Simulation summary

| Compound | Symmetry | Case | Functional | Result |
|---|---|---|---|---|
| Ba6SrCuSn8O24 | Cm | - | r2SCANh | atomic volume 13.8 Å³ per atom |
| Ge7S3 | P-3, No. 147 | - | HSE06 | formation energy from the elements -0.15 eV/atom |
| Bi2MoO6 | P2_1, No. 4 | - | r2SCAN+rVV10 | net spin moment 0.00 μB/atom |
| Mn8Pt7Si | I4/mmm, No. 139 | (100) face | r²SCAN | surface energy σ 1.80 J/m2 |
| Zr4Ni4SnGe3 | P-43m, No. 215 | - | the study of doping limits (r2SCAN+rVV10, against HSE06's band edges) | E_pin(p-type) − E_VBM -0.35 eV; n-type doping limit (E_CBM − E_F) -0.96 eV |
| Si7C | P-43m | - | r²SCAN | atomic volume 17.3 Å³ per atom |
| lithium niobite | P6_3/mmc, No. 194 | - | r²SCAN | calculated smallest direct band-gap energy E_g,dir 1.84 eV |
| Sm2MnScO6 | P2_1/c, No. 14 | - | r2SCAN+U | atomic volume 12.2 Å³ per atom |